First-principles data

Hf2CuGa (space group Fm-3m, #225), (1 1 0)-oriented surface, 9.2 Å thick film | r2SCAN+D3(BJ)+SOC | electronic density of states near the Fermi level (within about 0.2 eV) 0.822 states/eV per atom
Ga2Al2AsSb3 (space group P-4m2, #115), Zn_Ga, 1 in every 8 substituted | LDA | computed maximum gap around the Fermi energy 0.400 eV | computed energy gap between occupied and unoccupied states 0.000 eV
Al3N2P (space group Cm, #8), V_Al^{0} (site 2 of 6), 36-atom supercell, referenced to the pure elements | HSE06 (remark: doubtful: it includes the strain energy of another functional's geometry) | energy of formation 5.39 eV
Au2Ag7 (space group P-62m, #189), (10-10)-oriented surface, 13.7 Å thick film | PBEsol | electronic density of states near the Fermi level (within about 0.2 eV) 0.275 states/eV per atom
Al5AsSb4 (space group I-4, #82), Te_Sb, 1 in every 16 substituted | r2SCAN+D3(BJ)-ATM (remark: doubtful) | ΔE_sub 0.63 eV
TiIrCuAl (space group F-43m, #216) | r2SCAN | volume 13.9 Å^3/atom
Pt3Ag2 (space group R-3m, #166), (0001)-oriented surface, 11.7 Å thick film | r2SCAN | electronic density of states near the Fermi level (within about 0.2 eV) 0.433 states/eV per atom
RhNiAuIn (space group F-43m, #216), V_Au^{0}, 32-atom supercell, referenced to the pure elements | MACE-MPA-0 (machine-learned potential) | energy of formation 1.30 eV
BaN3Br (space group P21/m) | MACE-MPA-0 (machine-learned potential) | Debye temperature (elastic) 266.2 K
Ti3Zn2O (space group P4132), Ga substituting for Zn, 1 in 8 | r2SCAN | lattice parameter a 6.803 Å | avg. dopant–NN distance (12 neighbors) 2.768 Å | change in average atomic volume 0.125 %
In4S3Se3 (space group C2, #5), (1 0 0)-oriented surface, 14.7 Å thick film | HSEsol | IP 6.40 eV
palmierite-type Ba3Nb2O8, As_Nb, 1 in every 4 substituted | r2SCAN (remark: doubtful: it includes the strain energy of another functional's geometry) | ΔE_sub 4.41 eV
FeCoSb4 (space group P2/m, #10), (1 1 0)-oriented surface, 11.2 Å thick film | HSEsol (remark: doubtful) | work function 4.75 eV
LaRhGe, thin film exposing the (11-20) face, film thickness ~8 Å, plane indexed on the ordered lattice, Pb replacing the outermost Ge atoms | r2SCAN | electronic density of states near the Fermi level (within about 0.2 eV) 0.659 states/eV per atom
WIrNi4 (space group F-43m, #216) | PBEsol+DMFT | computed energy band gap 0.00 eV
ScZr4Cu (space group P4/mmm, #123), (1 0 1)-oriented surface, 12.3 Å thick film | r2SCAN | electronic density of states near the Fermi level (within about 0.2 eV) 1.135 states/eV per atom
ScPt5Sb (space group P4/mmm) | LDA (VWN) | computed energy band gap 0.00 eV
BeHg3S4 (space group I-42m, #121), Cd_Hg (site 1 of 2), 1 in every 24 substituted | PBEsol | ΔE_sub -0.88 eV
MnSnS4, free-standing 2D crystal | r2SCAN | IP 6.64 eV
Ga6PAs5 (space group C2, #5), (1 0 0)-oriented surface, 6.0 Å thick film | PBEsol+D3(BJ) | computed energy band gap 0.32 eV
TlNiGaF6 (space group P312, #149) | LDA | max. atomic spin moment ms 1.657 μB
Ca8Sb5Te (space group I-4), neutral Sb vacancy (site 1 of 2), 28-atom cell | TM (remark: doubtful: the average over energy may be far from the value at the Fermi level itself, and can even change the other way) | electronic density of states near the Fermi level (within about 0.4 eV) 0.108 states/eV per atom
LiRuO3 (space group C2/m, #12) | PBEsol+DMFT | maximum long-time d-shell magnetic moment in the paramagnetic phase 0.314 μB | largest equal-time local magnetic moment of any d shell 1.703 μB
AgCu2PS4 (space group Pmn21, #31), Zr_Ag, 1 in every 4 substituted | HSE06 | lattice parameter a 7.605 Å | unit cell dimension b 6.259 Å | length of lattice vector c 6.438 Å | avg. dopant–NN distance (4 neighbors) 2.506 Å | change in average atomic volume 1.327 %
Fe13In2Ga (space group Amm2, #38) | r2SCAN | heat of formation 0.05 eV per atom
CuCdHgGaSe4 (space group C2, #5) | HSE06 | computed energy band gap 0.92 eV
Nb2CSb (space group R-3m, #166), (11-20)-oriented surface, 8.2 Å thick film | MS-PBEl | work function 3.87 eV
Ti5Mo3Al4N4 (space group P3m1), Ga substituting for Al (site 3 of 4), 25% Ga | r2SCAN | lattice parameter a 2.984 Å | length of lattice vector c 26.95 Å | avg. dopant–NN distance (12 neighbors) 2.866 Å | change in average atomic volume 0.096 %
LaScGa2 (space group P4/mmm), neutral La-on-Ga antisite, 32-atom cell, from the pure elements | r2SCAN | energy of formation 1.88 eV
ScPd6Sn2 (space group P-62m, #189), (10-10)-oriented surface, 6.5 Å thick film | r2SCAN (remark: doubtful) | electronic density of states near the Fermi level (within about 0.2 eV) 0.344 states/eV per atom
La3MnGa3Ge2 (space group P-62m, #189), (10-10)-oriented surface, 6.2 Å thick film | PBEsol (remark: not the ground state) | electronic density of states near the Fermi level (within about 0.2 eV) 0.765 states/eV per atom | spin polarization P close to the Fermi level -41.98 % | max. atomic spin moment ms 2.828 μB
Pt6Zn8Al (space group R-3, #148) | PBEsol | heat of formation -0.45 eV per atom